Formula & Space group & Functional & Shear modulus [GPa] & Young's modulus [GPa] & measured \\
\hline
Mg$_2$O$_4$Ti & Cmmm & r2SCAN+U & 88 & 214 & - \\
B$_4$TaW$_2$ & Immm & r2SCAN+rVV10 & 224 & 553 & - \\
BaSn3 & P63/mmc & r2SCAN+rVV10 & 17 & 44 & - \\
AlO$_3$Pr & R$\bar{3}$c & r2SCAN+rVV10 & 125 & 313 & - \\
B$_2$KPt$_6$Tl & P6/mmm & r2SCAN+rVV10 & 42 & 116 & - \\
C$_{11}$Nb$_6$Zr$_6$ & C2/m & DFT-r2SCAN & 169 & 411 & - \\
CrIr3 & P63/mmc & DFT-r2SCAN & 176 & 444 & - \\
alpha-Bi & - & DFT-r2SCAN & 13 & 34 & shear modulus 12 GPa (cast), Young's modulus 32 GPa (rhombohedral) \\
LaFe2Si2 & I4/mmm & DFT-r2SCAN & 64 & 158 & - \\
CsCl-type OsZr & - & DFT-r2SCAN & 111 & 284 & - \\
SSc$_5$Se$_4$ & I4/m & DFT-r2SCAN & 48 & 122 & - \\
CaO$_4$Y$_2$ & Pnma & DFT-r2SCAN & 64 & 159 & - \\
MgN$_{16}$Y$_7$Zr$_8$ & P$\bar{1}$ & DFT-r2SCAN & 154 & 371 & - \\
rock salt BaSe & Fm$\bar{3}$m & r2SCAN+rVV10 & 24 & 59 & - \\
IrO$_{32}$Zr$_{15}$ & P1 & DFT-r2SCAN & 84 & 224 & - \\
GaK$_3$Se$_3$ & P2$_1$/c & r2SCAN+rVV10 & 7 & 18 & - \\
Ag$_5$Pd$_6$Sb & Immm & DFT-r2SCAN & 37 & 100 & - \\
beta-As2Te3 & R-3m & r2SCAN+rVV10 & 23 & 55 & - \\
CuInMnSe$_3$ & Cm & r2SCAN+rVV10 & 19 & 52 & - \\
Hf2CoCuGe2 & P3m1 & DFT-r2SCAN & 91 & 227 & - \\
LiIrSn2 & Cmcm & DFT-r2SCAN & 31 & 82 & - \\
Ga$_7$Mo$_8$NiO$_{32}$ & Fmm2 & r2SCAN+U & 98 & 256 & - \\
CuMg$_3$Sc$_4$ & P4/mmm & DFT-r2SCAN & 32 & 81 & - \\
AuK$_3$Se$_2$ & R$\bar{3}$c & r2SCAN+rVV10 & 8 & 22 & - \\